| compound | symmetry | functional | states at the Fermi level [per eV per atom] |
|---|---|---|---|
| Ti6NSe2 | C2/m, monoclinic | r²SCAN | 0.52 |
| PtCrTe4 | P2/m, monoclinic | r2SCAN+rVV10 | 0.32 |
| Hf3P | P42/n, tetragonal | r²SCAN | 0.54 |
| PtZnGe | P4/nmm, tetragonal | r²SCAN | 0.28 |